* gas-phase reaction SiCpMe3 → SiMe3 + Cp: PBE0-D3(BJ) shortest Si-C bond length to the leaving ligand in the reactant 1.923 Å, r_max(Si–C), leaving ligand, reactant 3.583 Å, total Wiberg-Mayer bond index to the leaving ligand 0.86, relaxed force constant of the cleaved bond, before cleavage 218 N/m, Bader charge of the leaving ligand in the reactant -0.71 e, electronic dissociation energy to unrelaxed fragments 376 kJ/mol